{"formula": "Sc₈Co₆GaGe", "sg": "I4/mmm, tetragonal", "xc": "rMS-RPBEl", "remark": "doubtful: it includes the strain energy of another functional's geometry", "energy of mixing from Sc4Co3Ga and Sc4Co3Ge in the P4/mmm structure [meV/atom]": -4.541}